First-principles data

Within r2SCAN+rVV10, the reaction In-O + HCl → In-Cl + H-O of one molecule with one In-O bond in In2O3 with an amorphous structure (at one 2.33 Å bond picked for a low transition state, with the attacked In bonded to 6 O, and the leaving O to 4 In at angles of 105°, 120° and 134° to the bond) (remark: a learned potential made the glass) is found to have a calculated Γ-point band gap of the cell before the molecule is introduced of 1.18 eV.
a Ruddlesden-Popper Sr5Ti4O13 supercell (2 f.u.) in which Ca replaces 2 of the Sr atoms (lowest arrangement found, stress-free, space group Cc, the ideal Ruddlesden-Popper cell's axes a ≤ b, single domain at 0 K and fixed strain) was studied in r2SCAN+rVV10 with PBEsol's Born charges and ε∞ (remark: this method missed its lab check; the cell is polar, so this may be a frozen ferroelectric's response), where its effective dielectric constant along the b axis over a ±1 MV/cm field range equals 141, its change in b-axis polarization from 0 to 1 MV/cm, for the stiffer sign of the field equals 11.71 μC/cm², its energy-storage density W at E = 1 MV/cm (E ∥ b, stiffer polarity) equals 4.59 J/cm³, its b-axis polarization induced by a 1 MV/cm field of the softer polarity equals 13.08 μC/cm² and its Wst (1 MV/cm, E ∥ b, softer sense) equals 5.45 J/cm³.
Within PBE0-D3(BJ)/SMD//B3LYP-D4, the SiH(SiH3)2-H + H2O2 reaction (aqueous Si-H oxidation, cluster model of Si) (2 further explicit waters, etchant at 1 mol/L, multistep oxidation) (remark: this method missed its lab check) is found to have a reactant-complex free energy at 25 °C, referenced to the free reactants of 28.2 kJ mol⁻¹, a G_rel of the 1st TS (forming Si–O bond, 25 °C, zero at separated reactants) of 120.0 kJ mol⁻¹, a ΔG(separated reactants → intermediate adduct) at 25 °C of 111.9 kJ mol⁻¹, a TS2 free energy at 25 °C referenced to infinitely separated reactants (H-O bond making, Si-H and O-O bond breaking) of 131.2 kJ mol⁻¹ and a product-complex free energy at 25 °C, referenced to the free reactants of -388.1 kJ mol⁻¹.
An O atom (bonded to 3 Ga; 2.50 Å from the defect) at interstitial H (charge -1; as H on metal; nearest metals Ga at 1.6 Å, Ga at 2.3 Å, Ga at 2.4 Å, Ga at 2.8 Å and Ga at 3.0 Å) in amorphous In-Ga-O with In:Ga = 1:5 was studied in LAK on r2SCAN geometries (remark: such values missed their lab check; a learned potential made the glass; usually not the lowest form at this charge), where its ¹⁷O quadrupolar coupling constant C_Q equals 5.38 MHz.
Within HSE, arsenic incorporated on the silicon sublattice next to a silicon antisite on the carbon site in 4H-SiC (4H polytype, charge 0, spin 1/2, on the hexagonal site of C and the quasi-cubic site of Si, about Cs symmetry, nucleus: Si with 4 C at 1.86 to 1.89 Å, 2.81 Å from the atom with the most spin, mean of 2 alike) (remark: this charge is never the stable one; the isotropic part lacks core polarization) is found to have an A_iso(²⁹Si) of -15.6 MHz and an anisotropic part b of the silicon-29 hyperfine interaction (where A∥ = a + 2b) of -0.67 MHz.
Within RPBE//r2SCAN+rVV10, the removal of one surface atom as Ag(g) on initially bare Ag(111), after adsorbing 27.8 O per nm² (0.86 nm² cell) (remark: not checked against measurements; a rebuilt layer, which a real surface needn't reach; an upper bound; the slab may be too thin) is found to have a lowest removal energy found among the sites, with any ligands supplied by the surface of 2.15 eV.
Within r2SCAN + T-matrix and Boltzmann transport, phosphorus incorporated on the oxygen sublattice in baddeleyite-type HfO2 (threefold O site, charge +1, P relaxed off the site, like an interstitial beside a vacancy, no free-carrier scattering, 1e20 defects/cm³, averaged over directions) (remark: this method missed its lab check on dopants that give free carriers; the defect's scattering is probably a little low; the host's anharmonic force constants fit less well than usual) is found to have a lattice thermal conductivity at 300 K with defect scattering from force-constant changes only of 10.2 W/(m·K).
the Cu(111)/bcc Ta(110) CSL heterointerface containing Ir (substituting on the most open Cu site, one solute atom per 0.78 nm², matched at 14:10 surface cells, rotated by 10.2°, Ta strained by 3.1% and -2.7%) was studied in r²SCAN (remark: not checked against measurements; an idealized interface, with no sites tried inside the Ta), where its E_seg vs. substitutional solute in bulk Cu (E_seg < 0: segregation favored) equals -1.18 eV.